Compound; Space group; Case; Method; Result
Nb3BeC; Cmcm; -; r²SCAN+rVV10; "W_adh with GaN(10−10) (DFT, r²SCAN+rVV10) 3.51 J/m2; wetting ratio with the (10−10) surface of GaN calculated using r2SCAN with rVV10 nonlocal correlation 0.56"
Rh3InSn; R-3m; partner: GaN(10-10); r²SCAN+rVV10; W_adh with GaN(10−10) (DFT, r²SCAN+rVV10) 2.22 J/m2